Calculated properties

dissociation of adsorbed Ir(cyclo[CCHCHCHCH]) into Ir* and cyclo[CCHCHCHCH]* on Ir(111); harmonic transition-state theory on r2SCAN+rVV10//rev-vdW-DF2 (remark: the same calculation in rev-vdW-DF2 missed its lab check on barriers; an adsorbate's ring lies on the surface, and has nearly left its metal); log10 of the forward rate constant in s⁻¹ (200 °C) 1.6; log10 of the forward rate constant in s⁻¹ (300 °C) 3.7; log10 of the forward rate constant in s⁻¹ (400 °C) 5.1
a-GaZnO (Ga:Zn = 1:2), O atom (neighbours Ga at 1.89 Å (which has 4 O), Zn at 2.00 Å (4 O), Zn at 2.04 Å (3 O), Zn at 2.11 Å (5 O); 2.8 Å from the defect) at an O vacancy (charge +2; the missing O was bonded to 1 Ga and 3 Zn; nearest metals Zn at 2.1 Å, Zn at 2.3 Å, Zn at 2.5 Å, Ga at 3.1 Å and Zn at 3.3 Å), broadened by 1 eV, energy scale aligned to the experimental peak of ZnO; r2SCAN with half a core hole (remark: not checked against measurements; a learned potential made the glass; includes a lasting rearrangement of the glass); peak cross-section of the O K-edge absorption (1st of 3 peaks) 1.06 Mb; peak cross-section of the O K-edge absorption (2nd of 3 peaks) 0.93 Mb; peak cross-section of the O K-edge absorption (3rd of 3 peaks) 0.69 Mb
polar orthorhombic (Pca21) ZrO2 with Ga on 3.12% of the cation sites and V on 3.12% of the cation sites, stress-free, one quasi-random Zr30GaVO64 cell, uniform polarization reversal through the tetragonal structure; DFT-r2SCAN (remark: not checked against measurements); switching barrier 17.0 meV per formula unit; energy of the reversed state relative to the start, with the dopants left in place 2.7 meV per formula unit; spontaneous polarization (half the charge switched along c) 43.2 μC/cm²
bare r-SnO2(110) (rutile phase), Cl atom (bonded to Sn of the surface) of reacted SiMe3Cl (split into C3H9Si (on O) and Cl (on Sn)), surface coverage 0.78 nm⁻²; HSE06 ΔSCF on r2SCAN+rVV10 geometries (remark: not checked against measurements; other products may be lower); core-level Cl 2p3/2 binding-energy shift (relative to Cl bonded to Si in gaseous SiMe3Cl) -0.96 eV
substitutional Nb at a lattice site 4.0 Å below the stepped Mo(321) surface; r2SCAN+rVV10 on rescaled rev-vdW-DF2 geometries (remark: the same calculation in rev-vdW-DF2 missed its lab check on pure metals); substitution energy (Nb taken from solid Nb, Mo returned to solid Mo) -0.41 eV
interfacial diffusion of Sb at the Ru(0001)/TiN(111) coincidence interface with Ti-terminated TiN, commensurate 16:13 interface supercell, rotated 13.9°, TiN strained 0.3%/0.3%; DFT-PBEsol (remark: the same calculation in r2SCAN missed its lab check; an idealized interface); migration barrier of the pair of substitutional Sb and a vacancy on Ru sites (along [2-1-10]) 2.53 eV; migration barrier of the pair of substitutional Sb and a vacancy on Ru sites (along [01-10]) 2.53 eV
oxygen interstitial (O_i) in amorphous Ga-Zn oxide with Ga:Zn = 5:1, site adopting a peroxide structure at charge 0, where one O sits 2.00 Å from Ga and 2.32 Å from Zn, and the other 1.89 and 1.93 Å from two Ga, electron chemical potential at the CBM, energies relative to ½O2; DFT-r2SCAN (remark: a learned potential made the glass; not checked against measurements, and a related check on crystals missed; a single hole may be bound too weakly; one site in one model); formation energy (charge -1) -0.56 eV
amorphous carbon-doped silicon oxide (SiCOH) with a methyl/Si molar ratio of unity (represented by Si22C22O33H66), reaction Si-CH3 + CH3OH → Si-OCH3 + CH4 of one molecule with one Si-CH3 bond, after the molecule has cleaved one typical 1.84 Å bond between the attacked Si center with 3 O and 1 C ligands and a leaving C connected to 3 H and 1 Si at 110, 111 and 112 degrees to that bond; r2SCAN+rVV10 (remark: the glass is a bond-switching model); distance from the attacked Si to the molecule's O 1.62 Å
Hf0.75Zr0.25O2 (Pca2₁) doped with Ge at 6.25% of the cation sublattice, stress-free, one Hf23Zr7Ge2O64 SQS, monodomain, 1 = long axis, 3 = polarization direction with fluorite as the nonpolar reference; r2SCAN+rVV10 (remark: not checked against measurements); elastic constant C44 88 GPa; elastic constant C55 68 GPa; elastic constant C66 113 GPa
zinc(II) oxide (ZnO), point defect Ru(Zn), total magnetic moment 5 μB for q = +1 and 4 μB for q = 0; DFT-HSE06 (remark: such values missed their lab check); emission width at 0 K (hole capture at charge 0) 0.43 eV
Hf0.5Zr0.5O2 in the orthorhombic Pbcn structure with 6.25% Sc and 3.12% W substitution on the cation sublattice, zero stress, one Zr15Hf14Sc2WO64 special quasirandom structure (SQS); HSE06 on r2SCAN+rVV10 geometries (remark: not checked against measurements); energy relative to the polar Pca21 phase 5.3 meV per formula unit
clean (0001) surface of β-Si3N4, F atom (in C5HF6O2; bonded to C; one of 6 alike) of reacted hexafluoroacetylacetone (enol) (split into C5HF6O2 (on N and Si) and H (on N)), surface coverage 0.67 nm⁻²; PBEsol ΔSCF on r2SCAN+rVV10 geometries (remark: not checked against measurements; the surface is metastable, as it has a lower form; other products may be lower); core-level F 1s binding-energy shift (relative to F bonded to C in gaseous Hhfac, a mean over 6 such atoms) -1.38 eV
Ge4Se3S (P-1, #2), point defect Mn(Ge), ordered alloy, 2i site coordinated by 1 S and 2 Se, mean distance 2.53 Å; DFT-HSE06 (remark: this charge state isn't settled); distance from the Mn atom to its nearest neighbour, S (charge 0) 2.44 Å; displacement of the Mn atom from the lattice site (charge 0) 0.49 Å; distance from the Mn atom to its nearest neighbour, S (charge -1) 2.50 Å; displacement of the Mn atom from the lattice site (charge -1) 0.41 Å
thermally activated (plasma-free) ALD of Mo5Si3 on Mo5Si3(110) with Si termination, exposures in the order MoOCl4, Si2Cl6, H2, doses: 10 Pa for 2 s then 100 Pa for 10 s then 100 Pa for 10 s, with 5 s purges; a mean-field microkinetic model on optB88-vdW//rev-vdW-DF2 (worse than guessing on published processes) (remark: this model missed its lab check; some by-products' volatility is assumed; saturation is unsure, as dense layers rebuild the surface; no growth of Mo5Si3, with solid SiO2 favoured; that may be false, as this functional puts deposition too far uphill; not yet steady); net Mo growth per cycle (200 °C) 0.00 atoms/nm²; net Si growth per cycle (200 °C) -0.013 atoms/nm²
amorphous In-Ga-Zn oxide (In:Ga:Zn = 5:1:3), Zn atom (neighbours O at 1.97, 2.04, 2.07 and 2.16 Å; H at 1.73 Å; nearest metal In at 2.99 Å; 1.52 Å from the defect) at an O vacancy holding one H (charge -1; as H on metal; the missing O was bonded to 1 In, 1 Ga and 1 Zn; nearest metals Zn at 1.5 Å, In at 2.1 Å, Ga at 2.5 Å, Zn at 3.3 Å and Zn at 3.4 Å); DFT-r2SCAN (remark: such values missed their lab check; a learned potential made the glass; it may ionize in a larger cell; metals trap two of the electrons, and in HSE06 such forms are almost never as stable as charge +1); quadrupole coupling C_Q of ⁶⁷Zn 15.7 MHz; field-gradient asymmetry η 0.37
aluminum nitride (AlN), Zr(Al)–V(N) complex, 0 charge state, spin-1, near-Cs symmetry; PBEsol on HSE06 geometries; net spin on all the Al atoms 0.77 electrons; net spin on all the N atoms 0.50 electrons; net spin on all the Zr atoms 0.73 electrons
gaseous BS, name: boron monosulfide; binary-encounter-Bethe (BEB) theory on G0W0 levels//ωB97X-D3(BJ) (remark: not checked against measurements); total electron-impact ionization cross section at 12 eV 0.180 Å²; total electron-impact ionization cross section at 15 eV 1.13 Å²; total electron-impact ionization cross section at 20 eV 2.63 Å²; total electron-impact ionization cross section at 30 eV 4.43 Å²; total electron-impact ionization cross section at 50 eV 5.58 Å²; total electron-impact ionization cross section at 70 eV 5.63 Å²
(111) face of bare palladium, ordered monolayer of the phosphonic acid C12H27O3P (R-PO(OH)2 → RPO3H* + ½ H2, R = dodecyl), 4.36 molecules/nm², 2 per cell; rev-vdW-DF2 (remark: this kind of calculation missed its lab check; r2SCAN+rVV10's magnetism here may be an artefact; without spin, though the layer may be magnetic); monolayer thickness (from the uncoated surface's top atom to the molecules', not counting H) 14.5 Å
wurtzite GaN (P63mc), Ge on Ga's site next to Mg on Ga's site, charge 0, atom: Mg with 4 N at 2.02 to 2.07 Å, part of the defect; PBEsol ΔSCF on r2SCAN geometries (remark: such values missed their lab check, which had only other elements; the frozen core may make Mg's shifts 10 to 20% too large); core-level Mg 2p binding-energy shift (relative to Mg on Ga's site at charge -1) 0.50 eV
the reaction Ni(Me-amd)2* → Ni(CH3NC(CH3)NCH2)(Me-amd)* + H* on Al/Ni-terminated NiAl(110) precovered with 1.8 CH3CH(CH2)CH3 per nm², 1.64 nm² cell, Me-amd: N,N'-dimethylacetamidinate; rev-vdW-DF2 (remark: this method missed its lab check on clean surfaces' barriers); activation barrier from the adsorbed reactant 0.98 eV; energy of the transition state relative to the gas-phase reactant -2.38 eV; energy of the transition state less that on the clean surface, both relative to the gas -0.15 eV
reaction TaCp2N* → TaCp2* + N* on N-terminated ε-TaN(10-11); RPBE//rev-vdW-DF2 (remark: this method puts whole depositions too far uphill; an adsorbate's ring lies on the surface, and has nearly left its metal); reaction energy (each species adsorbed separately) 0.19 eV
clean Si(001)-(2×1) surface, band of the rock of SiH3 bonded to Si (one mode per cell) at the reacting site after the step Si2H6(g) → Si2H5* + H* (at the two atoms of one dimer (bare Si and bare C)), cell area 2.4 nm²; DFT-PBEsol (remark: the product may have lower forms); harmonic wavenumber 455 cm-1
Co(CH2CHCH2)(CO)3* dissociation to Co(CH2CHCH2)(CO)2* and CO* on the Si-terminated CoSi2(111) surface at a precoverage of 6.1 I nm⁻², surface cell area 1.49 nm²; harmonic transition-state theory on rev-vdW-DF2 (remark: this method missed its lab check on clean surfaces' barriers; the barrier may be far too high, as the path may not begin at the reactant's lowest pose; the layer rearranges into a higher form than its reference, and a lower one may exist; the search may have missed a lower arrangement of the layer; no saddle was found on the path; may be too fast, as any rise to the separated fragments isn't counted); log10 of the forward rate constant in s⁻¹ (200 °C) 3.3; log10 of the forward rate constant in s⁻¹ (300 °C) 5.0; log10 of the forward rate constant in s⁻¹ (400 °C) 6.1; log10 of the reaction probability per collision from the gas (300 °C, if the layer doesn't block it) -8.8
a-GaZnO (Ga:Zn = 1:1), O atom (bonded to 2 Ga and 2 Zn; to 2 Ga and 1 Zn without the defect; 2.99 Å from the defect) at an O vacancy holding one H (charge +1; as H on metal; the missing O was bonded to 2 Ga and 1 Zn; nearest metals Ga at 1.8 Å, Ga at 2.7 Å, Zn at 3.0 Å, Zn at 3.5 Å and Ga at 3.6 Å); LAK on r2SCAN geometries (remark: such values missed their lab check; a learned potential made the glass); quadrupole coupling C_Q of ¹⁷O 2.32 MHz